At the r²SCAN+rVV10 level, the reaction Si-C + NH3 → Si-NH2 + H-C of one molecule with one Si-C bond in amorphous Si40O40N18C10H14 cell representing SiOCN with 11 at.% H (at one 1.88 Å bond picked as typical, with the attacked Si bonded to 2 O, 1 N and 1 C, and the leaving C to 2 H and 2 Si at angles of 106°, 106° and 129° to the bond, at the transition state) (remark: the glass is a bond-switching model) shows a Bader charge on Si at the site of attack of 3.12 e, a Bader charge q(C) of the leaving atom of -1.27 e, a net atomic charge of the molecule's N from Bader analysis of -1.48 e and a transferred-H Bader charge of 0.43 e.